Cs₃Te₂S (P31m, trigonal) | r2SCAN+rVV10 | density: 4.01 g/cm³ | cohesive energy: 2.80 eV/atom
BaTeF₆ (Fdd2, orthorhombic) | derived from HSE06, and from the study of self-trapping (r2SCAN+rVV10, with the carrier's self-interaction removed), with any spin-orbit correction | calculated band gap, with any spin-orbit shift, less the depth of the self-trapped hole's level: 2.55 eV
monazite-type NdAsO₄, (0 1 0) surface | r2SCAN meta-GGA | surface energy: 0.69 J/m²
Hf3Nb2B6 (Cmmm), (081) surface | r2SCAN meta-GGA | surface energy: 3.01 J/m²